DFT results

Calculations on a Pt-for-Ti substitution (Pt$_\text{Ti}$) in rutile titanium(IV) oxide (charge +2, spin 1, about C1 symmetry, nucleus: Pt with 6 O at 1.91 to 1.97 Å, part of the defect, 1.91 Å from the atom with the most spin) with r²SCAN on HSE06 geometries (remark: transition-metal guests' couplings missed their lab check; much of the isotropic part may be the PAW potential's error; the orbital term is left out, and may be large; in a test radical the isotropic part was over 25% off the all-electron value) yield an A$_{iso}$(¹⁹⁵Pt) of -392 MHz. With r²SCAN on HSE06 geometries, we obtain for Pt on Si's site next to interstitial Li in diamond cubic Si in Fd-3m (charge 0, spin 1/2, about C1 symmetry, nucleus: Pt with 4 Si at 2.34 to 2.36 Å and 1 Li at 2.50 Å, part of the defect and with the most spin) (remark: transition-metal guests' couplings missed their lab check; the ground state is unsure; much of the isotropic part may be the PAW potential's error; the orbital term is left out, and may be large; in a test radical the isotropic part was over 25% off the all-electron value) an A$_{iso}$(¹⁹⁵Pt) of -331 MHz.